Simulation summary

* TaN (Fm-3m), unsupported nanowire of diameter 0.42 nm with its axis along [110], made, wire stoichiometry Ta2N2, 4 atoms in the 1D unit cell, temperature 300 K, axial current flow: PBEsol on rescaled r2SCAN geometries (remark: not checked against measurements; another spin state competes) ballistic conductance at -0.2 eV relative to the Fermi level 2.84 G₀, ballistic conductance at -0.1 eV relative to the Fermi level 1.85 G₀, ballistic conductance at +0.1 eV relative to the Fermi level 2.96 G₀, ballistic conductance at +0.2 eV relative to the Fermi level 3.87 G₀
* Cr substituting for Rh at the Σ3 (111)[1-10] symmetric tilt grain boundary in CsCl-type RhAl, one solute atom per 0.61 nm²: GGA-PBEsol (remark: not checked against measurements) lowest segregation energy, referenced to a substitutional site in bulk RhAl (negative values favour segregation) -0.28 eV
* wz-AlN:Mg,Ti with 8.33% Mg and 8.33% Ti as percentages of all cation sites, (0001) film under -2% biaxial strain, one quasirandom Al40Mg4Ti4N48 supercell, lowest of the unconstrained polarization-reversal paths found, 48 f.u. reversed: GGA-PBEsol (remark: not checked against measurements) polarisation switching barrier 86.3 meV per formula unit
* TS3 of the aqueous SiF3-N(SiH3)2 + HF2⁻ reaction (Si–N cleavage, cluster model of SiN_x), 4 further explicit waters, etchant at 1 mol/L, associative path; at this point: 2 H transfers: B3LYP-D4/C-PCM Si–N distance to the leaving group 1.887 Å, magnitude of the unstable-mode frequency 565 1/cm
* Ca (single atom) / free-standing pristine 1L GaS: RPBE on r2SCAN+rVV10 geometries (remark: not checked against measurements) cross-layer diffusion barrier starting at the landing site 2.80 eV
* Al2O3 on (0001)-oriented GaN, O vacancy with added 2 F (charge 0; 0.7 Å into the amorphous Al2O3 from the interface at the Ga face (0001) of GaN; nearest its centre are F at 0.9 Å, F at 1.4 Å and Ga at 1.8 Å) in a stack: PBEsol on HSE06 geometries (remark: atoms' shifts narrowly missed their lab check; one small model of the interface; the glass has partly ordered) initial-state contribution to the defect-induced O 1s binding-energy shift of an atom 3.3 Å from the defect's center -0.08 eV, initial-state O 1s BE shift due to the defect for the atom with the lower of 2 distinct values 3.5 Å from its center -0.28 eV, initial-state O 1s core-level shift (CLS) in binding energy due to the defect for a single atom at 3.5 Å from its centre (higher in value of 2 inequivalent sites there) -0.10 eV, initial-state contribution to the defect-induced Ga 2p binding-energy shift of an atom 3.5 Å from the defect's center -0.06 eV, initial-state contribution to the defect-induced Ga 2p binding-energy shift of an atom 3.9 Å from the defect's center -0.02 eV, initial-state contribution to the defect-induced O 1s binding-energy shift of an atom 3.9 Å from the defect's center 0.03 eV
* gas-phase dissociative ionization e⁻ + Hdmae → NMe2⁺ (rearranged) + CH2CH2OH + 2 e⁻, parent molecule: 2-dimethylaminoethanol: r2SCAN-D4//ωB97X-D3(BJ) 0 K thermochemical threshold energy 8.98 eV
* V2AlC (P63/mmc), Sc substituting for Al: r²SCAN μ(Sc) 0 Bohr magnetons, V_rel 6.8 Å³, d_min(Sc-V) 2.78 Å, d_min(Sc-Al) 2.90 Å
* amorphous indium gallium oxide with an atomic In:Ga ratio of 2:1, Ga atom (bonded to 4 O; 3.73 Å from the defect) at an O vacancy (charge 0; the missing O was bonded to 4 In; nearest metals In at 1.8 Å, In at 2.1 Å, In at 2.3 Å, In at 2.7 Å and Ga at 3.7 Å): HSE06 on r2SCAN geometries (remark: such values missed their lab check; a learned potential made the glass; the sign means little, as η is near 1) C_Q(⁷¹Ga) 10.2 MHz
* adsorbed F on the (0001) surface of ferromagnetic Co, fluorine coverage of 2.1 nm⁻², most stable position: BEEF-vdW on rescaled rev-vdW-DF2 geometries (remark: the same calculation in rev-vdW-DF2 missed its lab check on pure metals) F adsorption energy relative to gas-phase HF − ½ H2, negative when exothermic -0.58 eV
* amorphous indium gallium zinc oxide with an atomic ratio of In:Ga:Zn = 1:3:6, O atom (of a hydroxyl; neighbours Zn at 1.96 Å (which has 4 O), Zn at 2.00 Å (4 O), Zn at 2.21 Å (4 O); H at 0.979 Å; 0.98 Å from the defect) at interstitial H (charge +1; as a hydroxyl; nearest metals Zn at 2.4 Å, Zn at 2.4 Å, Zn at 2.6 Å, Ga at 2.8 Å and Zn at 2.8 Å), 1 eV smearing, energy calibration from the experimental ZnO peak position: r2SCAN with a full core hole (remark: not checked against measurements; a learned potential made the glass; includes a lasting rearrangement of the glass) absorption cross-section at the only O K-edge peak 1.45 Mb
* NiAl (Pm-3m), dissolved Sc, rich limits set by the pure elements or spontaneous vacancies, ignoring other compounds: RPBE on r2SCAN geometries (remark: the same calculation in r2SCAN missed its lab check; this route is in doubt) equilibrium Ea for Ni-vacancy-assisted diffusion from the ground-state site, Ni-rich 6.05 eV, activation energy for Al-vacancy-mediated diffusion at equilibrium under Ni-rich conditions, referenced to the most stable site 2.36 eV, activation energy for Ni-vacancy-mediated diffusion at equilibrium under Al-rich conditions, referenced to the most stable site 2.93 eV, equilibrium Ea for Al-vacancy-assisted diffusion from the ground-state site, Al-rich 3.40 eV
* Si, interstitial Cr atom paired with a substitutional Au impurity, μ_tot(q = +1) = 2 μB, μ_tot(q = 0) = 3 μB: DD-r2SCAN + one-dimensional multiphonon theory with HSE06 coupling (remark: may be a broken-symmetry spin state; other routes probably dominate; such values missed their lab check badly, and real capture can be far faster) direct nonradiative multiphonon hole capture cross section at T = 300 K, initial charge state 0 1.1e-15 cm²
* bare RuO2(110) surface, ordered monolayer of the thiol C6H6S (R-SH → RS* + H*, R = phenyl, H* on a surface anion), coverage 2.55 molecules nm⁻², 1 per surface cell: BEEF-vdW on rev-vdW-DF2 geometries (remark: not checked against measurements; r2SCAN+rVV10's magnetism here may be an artefact; without spin, though the layer may be magnetic) energy change per molecule on reaction of the gas with the uncoated surface (negative if energy is released) -2.05 eV
* ordered Ga0.5Al0.5Sb (P-4m2), Bi substituting for Ga, alloy with an ordered atomic arrangement: DD-RSH-CAM minimum stable charge q_min 0.00 e
* an O vacancy with 2 N in place of 2 O beside it near the interface of amorphous SiO2 on amorphous InGaZnO4, 2.2 Å into the amorphous InGaZnO4 from interface 1: r²SCAN (remark: one site in one model; the glass itself may hold the carrier; the same calculation in HSE06 missed its lab check) Et − Ev (+2/+1), a-InGaZnO4 0.48 eV, Et − Ev (+1/0), a-InGaZnO4 0.82 eV